With B3LYP-D4/C-PCM with 12 explicit outer waters, we obtain for aqueous [TeO(HO2)(OH)2]⁻ (seesaw, singlet, ligand bound by 1 O, protonated at O; ligand, in any protonation state: peroxide) an avg. d(Te–O_ligand) of 2.246 Å, a mean bond length ⟨Te–O_oxo⟩ of 1.881 Å, a ⟨r(Te–OOH)⟩ of 2.033 Å, a number of hydrogen bonds accepted from the solute by outer-shell water molecules of 2 and a number of hydrogen bonds accepted from outer-sphere water molecules of 8.